gaseous W(CO)4⁻ (doublet, anion of: tetracarbonyltungsten) was studied in ωB97X-D3(BJ), where its W Hirshfeld charge equals -0.04 e, its lowest Hirshfeld charge on any carbonyl ligand equals -0.25 e, its highest Hirshfeld charge on any carbonyl ligand equals -0.23 e, its net Hirshfeld spin population at the W site equals 0.56, its lowest spin population on any one carbonyl ligand from Hirshfeld analysis equals -0.02 and its maximum net Hirshfeld spin population (α − β) on one metal-bound CO equals 0.24. Within ωB97X-D3(BJ), gaseous WH2Cl3⁻ (triplet, anion of: trichlorodihydridotungsten) is found to have a W Hirshfeld charge of 0.22 e, a Hirshfeld q_min(H) of -0.17 e, a most positive hydrogen Hirshfeld atomic charge of -0.12 e, a Hirshfeld q_min(Cl) of -0.38 e, a most positive chlorine Hirshfeld atomic charge of -0.27 e and a net Hirshfeld spin population at the W site of 1.66. Within ωB97X-D3(BJ), gaseous W(NH3)⁻ (sextet, in loosely held pieces, anion of: amminetungsten) is found to have a W Hirshfeld charge of -0.89 e and a net Hirshfeld spin population at the W site of 4.97. gaseous WF (name: tungsten monofluoride) was studied in ωB97X-D3(BJ), where its W Hirshfeld charge equals 0.27 e, its F Hirshfeld charge equals -0.27 e, its net Hirshfeld spin population at the W site equals 4.88 and its net Hirshfeld spin population at the F site equals 0.12. gaseous WSCl2⁺ (doublet, cation of: dichlorosulfidotungsten) was studied in ωB97X-D3(BJ), where its W Hirshfeld charge equals 0.71 e, its S Hirshfeld charge equals 0.12 e, its Hirshfeld charge per Cl atom equals 0.08 e, its net Hirshfeld spin population at the W site equals 1.04, its net Hirshfeld spin population at the S site equals -0.07 and its Hirshfeld N_α − N_β for each Cl atom equals 0.01. Within ωB97X-D3(BJ), gaseous WBr3 (name: tungsten tribromide) is found to have a W Hirshfeld charge of 0.33 e, a Hirshfeld charge per Br atom of -0.11 e, a net Hirshfeld spin population at the W site of 2.66 and a Hirshfeld N_α − N_β for each Br atom of 0.11. Within ωB97X-D3(BJ), gaseous W(tBu)Cl5⁻ (doublet, anion of: (tert-butyl)pentachlorotungsten) is found to have a W Hirshfeld charge of 0.48 e, a Hirshfeld partial charge of the t-Bu group of -0.32 e, a Hirshfeld q_min(Cl) of -0.30 e, a most positive chlorine Hirshfeld atomic charge of -0.21 e, a net Hirshfeld spin population at the W site of 0.79 and a Hirshfeld spin population on the tert-butyl ligand of 0.00. Within ωB97X-D3(BJ), gaseous WSCl3⁺ (singlet, cation of: trichlorosulfidotungsten) is found to have a W Hirshfeld charge of 0.62 e, a S Hirshfeld charge of 0.11 e and a Hirshfeld charge per Cl atom of 0.09 e. gaseous WSF4⁻ (doublet, anion of: tetrafluorosulfidotungsten) was studied in ωB97X-D3(BJ), where its W Hirshfeld charge equals 0.54 e, its S Hirshfeld charge equals -0.36 e, its Hirshfeld charge per F atom equals -0.29 e, its net Hirshfeld spin population at the W site equals 0.85, its net Hirshfeld spin population at the S site equals -0.04 and its Hirshfeld N_α − N_β for each F atom equals 0.05. gaseous WO2(OH)2⁻ (doublet, anion of: dihydroxodioxotungsten) was studied in ωB97X-D3(BJ), where its W Hirshfeld charge equals 0.56 e, its partial charge (Hirshfeld) per terminal O on the central W equals -0.49 e, its Hirshfeld charge of the least positive hydroxo (OH) ligand equals -0.29 e, its most positive Hirshfeld fragment charge of a hydroxo (OH) ligand equals -0.28 e, its net Hirshfeld spin population at the W site equals 0.84 and its integrated spin density per monoatomic O ligand of the central W (Hirshfeld partitioning) equals 0.01. gaseous WHF5 (name: pentafluorohydridotungsten) was studied in ωB97X-D3(BJ), where its W Hirshfeld charge equals 0.93 e, its H Hirshfeld charge equals -0.04 e and its Hirshfeld charge per F atom equals -0.18 e. Within ωB97X-D3(BJ), gaseous WO(NH2)2⁺ (doublet, cation of: diamidooxotungsten) is found to have a W Hirshfeld charge of 0.96 e, an O Hirshfeld charge of -0.22 e, a partial charge carried by each NH₂ moiety in the Hirshfeld scheme of 0.13 e, a net Hirshfeld spin population at the W site of 1.03, a net Hirshfeld spin population at the O site of -0.01 and a Hirshfeld spin population per amido ligand of -0.01. gaseous WF5(NHMe)⁻ (doublet, anion of: pentafluoro(methylamido)tungsten) was studied in ωB97X-D3(BJ), where its W Hirshfeld charge equals 0.65 e, its Hirshfeld q_min(F) equals -0.35 e, its most positive fluorine Hirshfeld atomic charge equals -0.26 e, its Hirshfeld charge on the methylamido ligand equals -0.19 e, its net Hirshfeld spin population at the W site equals 0.79 and its least positive Hirshfeld spin population of any fluorine atom equals 0.00. gaseous WOCl4(OMe2) (name: tetrachloro(dimethyl ether)oxotungsten) was studied in ωB97X-D3(BJ), where its W Hirshfeld charge equals 0.65 e, its charge from Hirshfeld population analysis on the lone O bound to the central W equals -0.23 e, its Hirshfeld charge per Cl atom equals -0.14 e and its Hirshfeld charge on the dimethyl ether ligand equals 0.15 e. gaseous WF3(OH) (name: trifluoro(hydroxo)tungsten) was studied in ωB97X-D3(BJ), where its W Hirshfeld charge equals 0.64 e, its Hirshfeld charge per F atom equals -0.19 e and its Hirshfeld charge on the OH ligand equals -0.05 e.